| compound | symmetry | case | theory | remark | result | measured |
|---|---|---|---|---|---|---|
| RbLiCdS2 | P3m1, No. 156 | - | rSCAN | - | calculated energy band gap 1.87 eV | - |
| MgZn5Te2Se4 | Cm, No. 8 | - | LDA | - | average electron effective mass 0.09 m_0 | - |
| ordered NiSe0.25Te0.75 | R3m, No. 160 | - | HSE06 | - | DOS near E_F (about ±0.2 eV) 0.514 states/eV per atom | - |
| Ga2Al3N3P2 | R3m, No. 160 | at a pressure of 5 GPa | PBEsol | without LO-TO splitting | maximum zone-center phonon frequency (no LO-TO splitting) 716 cm⁻¹ | - |
| InGa2N2As | P3m1 | - | r2SCAN+SOC | - | DOS near E_F (about ±0.2 eV) 0.078 states/eV per atom | - |
| ScAlWO6 | P-31c, No. 163 | - | r2SCAN+D3(BJ)-ATM | - | ΔE_f -2.92 eV/atom | - |
| Sr2SiO4 | I4/mmm, No. 139 | - | rigid-ion Morse (force field) | - | bulk elastic modulus 132 GPa | - |
| NdTaSbO | P4/nmm | - | SevenNet-l3i5 (machine-learned potential) | - | lowest Γ-point phonon frequency excluding acoustic modes (imaginary reported as negative) 45.81 cm⁻¹ | - |
| LiFeF6 | R-3, No. 148 | - | G0W0+BSE | - | E_B of the lowest-lying direct exciton 3.719 eV; energy of the first bright exciton 3.741 eV | - |
| ZnMoN2 | P63/mmc, No. 194 | under biaxial strain of +0.75% in the (10-10) plane | HSE12s | - | calculated minimum direct energy gap 2.325 eV | - |
| B3N2As | C222 | - | revTPSS | - | V/N 8.3 A^3/atom | - |
| Ta3NbAsN3 | Cm, No. 8 | - | r2SCAN+SOC | - | DOS near E_F (about ±0.2 eV) 0.063 states/eV per atom | - |
| K2RhO2F | P-3m1, No. 164 | - | optB88-vdW | - | ΔE_f -1.92 eV/atom | - |
| PbClBr | P3m1, No. 156 | - | HSE06+BSE | - | BSE refractive index at 589 nm 2.413 | - |
| TaNbCo2SiGe | I-4, No. 82 | - | WC | - | calculated energy band gap 1.12 eV | - |
| SrCaHf2O6 | Imm2, No. 44 | - | G0W0+BSE | - | BSE refractive index at 589 nm 2.107 | - |
| Y2Rh3Ge | R-3m, No. 166 | - | optB88-vdW | - | V/N 17.9 A^3/atom | - |
| HfRh2Zn | I4/mmm, No. 139 | constrained to the TaRh2Zn lattice | HSE06 | - | calculated energy band gap 0.00 eV | - |
| Ta | Im-3m, No. 229 | under biaxial strain of -0.5% in the (111) plane | PBEsol | - | bulk resistivity at room temperature 12.4 μΩ cm | unstrained Ta (bcc, Im-3m): resistivity 13.1 μΩ cm (300 K) |
| TiMoS4 | R3m, No. 160 | - | BEEF-vdW | - | ΔE_f -1.04 eV/atom | - |
| Hf2WAl3 | R-3m, No. 166 | uniaxial [0001] strain of +1.5% | HSE06 | - | lowest Γ-point phonon frequency excluding acoustic modes (imaginary reported as negative) 105.5 cm⁻¹ | - |
| Ag2Rh3Zn | P4/mmm, No. 123 | - | PBEsol | - | net spin moment 0.12 Bohr magnetons per atom | - |
| BaSrLa2Se6 | Cm, No. 8 | - | r2SCAN | - | V/N 36.8 A^3/atom | - |
| SiO2 | I4/m, No. 87 | - | r2SCAN | - | lowest Γ-point phonon frequency excluding acoustic modes (imaginary reported as negative) 241.8 cm⁻¹ | - |
| BeZn2SeTeS | Cm, No. 8 | - | WC | doubtful: it includes the strain energy of another functional's geometry | ΔE_f -0.62 eV/atom | - |
| Pd3HfSe5 | R3 | - | r2SCAN | - | lowest Γ-point phonon frequency excluding acoustic modes (imaginary reported as negative) 63.90 cm⁻¹ | - |
| Ga5N4As | Imm2 | - | PBEsol | without LO-TO splitting | maximum zone-center phonon frequency (no LO-TO splitting) 633 cm⁻¹ | - |
| Pd2PtCu | P4/mmm, No. 123 | - | r2SCAN | - | DOS near E_F (about ±0.2 eV) 1.407 states/eV per atom; average Fermi velocity 2.759 10⁵ m/s | - |
| In4Ga2N3As3 | P3m1, No. 156 | - | LDA | - | DOS near E_F (about ±0.4 eV) 0.135 states/eV per atom | - |
| Na2CaSiSe4 | I-42m, No. 121 | - | PBEsol | - | c44 -2.18 GPa | - |
| HfIr3 | Pm-3m, No. 221 | - | optB88-vdW | - | lowest Γ-point phonon frequency excluding acoustic modes (imaginary reported as negative) 126.2 cm⁻¹ | - |
| MgAu2ZnIn | P3m1, No. 156 | - | r2SCAN+SOC | - | V/N 19.3 A^3/atom | - |